1. Ga2O3 with an amorphous structure, O atom (bonded to 3 Ga; 2.61 Å from the defect) at an O vacancy holding two H (charge +2; as one H on metal and a hydroxyl; the missing O was bonded to 3 Ga; nearest metals Ga at 1.8 Å, Ga at 1.8 Å, Ga at 2.6 Å, Ga at 3.1 Å and Ga at 3.5 Å): r²SCAN (remark: not checked against measurements; a learned potential made the glass; without the cell's charged background, about 0.2 eV higher per unit of positive charge; with the core hole its sign may differ) initial-state contribution to the O 1s binding energy shift from the average over O atoms in the defect-free film 0.08 eV, ΔE_B(O 1s, initial state) with respect to the same site in the defect-free cell 0.06 eV
2. amorphous phase of In-Ga-Zn-O with 1:2:1 cation stoichiometry, O atom (bonded to 1 In, 1 Ga and 1 Zn; 2.95 Å from the defect) at an O vacancy holding one H (charge +1; as H on metal; the missing O was bonded to 1 In, 2 Ga and 1 Zn; nearest metals Ga at 1.8 Å, Ga at 2.1 Å, In at 2.2 Å, Zn at 2.4 Å and Zn at 3.6 Å): r²SCAN (remark: not checked against measurements; a learned potential made the glass; without the cell's charged background, about 0.2 eV higher per unit of positive charge; with the core hole its sign may differ) initial-state contribution to the O 1s binding energy shift from the average over O atoms in the defect-free film -0.07 eV, ΔE_B(O 1s, initial state) with respect to the same site in the defect-free cell 0.15 eV
3. amorphous phase of In-Ga-Zn-O with 1:1:2 cation stoichiometry, O atom (neighbours Ga at 1.89 Å (which has 4 O), Zn at 1.97 Å (4 O), Zn at 2.01 Å (4 O), Zn at 2.04 Å (4 O); 2.21 Å from the defect) at an O vacancy (charge +2; the missing O was bonded to 2 Ga and 1 Zn; nearest metals Ga at 1.7 Å, Zn at 1.9 Å, Ga at 1.9 Å, Zn at 3.3 Å and In at 3.3 Å): r²SCAN (remark: not checked against measurements; a learned potential made the glass; the structure isn't a minimum in HSE06; includes a lasting rearrangement of the glass; without the cell's charged background, about 0.2 eV higher per unit of positive charge; with the core hole its sign may differ) initial-state contribution to the O 1s binding energy shift from the average over O atoms in the defect-free film 0.96 eV, ΔE_B(O 1s, initial state) with respect to the same site in the defect-free cell 0.87 eV
4. reduced-density amorphous InGaZnO4 (ρ = 5.53 g cm⁻³), O atom (bonded to 1 In, 1 Ga and 1 Zn; 3.14 Å from the defect) at an O vacancy holding one H (charge +1; as H on metal; the missing O was bonded to 2 In, 1 Ga and 1 Zn; nearest metals Ga at 1.7 Å, Zn at 2.0 Å, In at 2.6 Å, In at 2.9 Å and Ga at 3.2 Å): r²SCAN (remark: not checked against measurements; a learned potential made the glass; without the cell's charged background, about 0.2 eV higher per unit of positive charge; with the core hole its sign may differ) initial-state contribution to the O 1s binding energy shift from the average over O atoms in the defect-free film 0.30 eV, ΔE_B(O 1s, initial state) with respect to the same site in the defect-free cell 0.05 eV
5. amorphous indium gallium oxide with an atomic In:Ga ratio of 3:1, interstitial H (charge -1; with two electrons trapped on metals): r²SCAN (remark: not checked against measurements; a learned potential made the glass; without the cell's charged background, about 0.2 eV higher per unit of positive charge; with the core hole its sign may differ; most sites may ionize in a larger cell; some sites aren't minima in HSE06; some sites include a lasting rearrangement of the glass; most sites are probably less stable than at charge +1) initial-state O 1s BE shift (avg. over non-OH O within 4 Å of the defect vs. same atoms without it, avg. of 15 sites) -0.04 eV, initial-state O 1s BE shift (avg. over non-OH O within 4 Å of the defect vs. same atoms without it, min. of 15 sites) -0.29 eV, initial-state O 1s core-electron binding energy shift (ΔCEBE) from the same atoms in the defect-free host, averaged over non-hydroxyl O within 4 Å of the defect, maximum of 15 sites sampled 0.18 eV
6. amorphous phase of In-Ga-Zn-O with 3:1:2 cation stoichiometry, O atom (bonded to 1 Ga and 3 Zn; to 1 Ga and 2 Zn without the defect; 3.97 Å from the defect) at an O vacancy (charge 0; the missing O was bonded to 1 In and 3 Zn; nearest metals In at 1.7 Å, Zn at 2.0 Å, Zn at 2.3 Å, Zn at 2.5 Å and Zn at 3.4 Å): r²SCAN (remark: not checked against measurements; a learned potential made the glass; it may ionize in a larger cell; with the core hole its sign may differ) initial-state contribution to the O 1s binding energy shift from the average over O atoms in the defect-free film 0.50 eV, ΔE_B(O 1s, initial state) with respect to the same site in the defect-free cell 0.38 eV
7. amorphous In-Ga-Zn oxide (In:Ga:Zn = 1:3:6), O atom (bonded to 1 Ga and 3 Zn; 3.54 Å from the defect) at an O vacancy holding two H (charge +2; as one H on metal and a hydroxyl; the missing O was bonded to 1 In, 1 Ga and 2 Zn; nearest metals Ga at 1.9 Å, Zn at 2.0 Å, Zn at 2.2 Å, In at 3.1 Å and Ga at 3.5 Å): r²SCAN (remark: not checked against measurements; a learned potential made the glass; without the cell's charged background, about 0.2 eV higher per unit of positive charge; with the core hole its sign may differ) initial-state contribution to the O 1s binding energy shift from the average over O atoms in the defect-free film 0.29 eV, ΔE_B(O 1s, initial state) with respect to the same site in the defect-free cell 0.15 eV
8. amorphous phase of In-Ga-Zn-O with 2:1:1 cation stoichiometry, O atom (bonded to 1 In, 1 Ga and 1 Zn; 3.28 Å from the defect) at an O vacancy holding two H (charge +2; as one H on metal and a hydroxyl; the missing O was bonded to 3 In and 1 Zn; nearest metals Zn at 1.8 Å, In at 2.1 Å, In at 2.4 Å, In at 2.4 Å and Ga at 3.8 Å): r²SCAN (remark: not checked against measurements; a learned potential made the glass; without the cell's charged background, about 0.2 eV higher per unit of positive charge; with the core hole its sign may differ) initial-state contribution to the O 1s binding energy shift from the average over O atoms in the defect-free film -0.21 eV, ΔE_B(O 1s, initial state) with respect to the same site in the defect-free cell 0.17 eV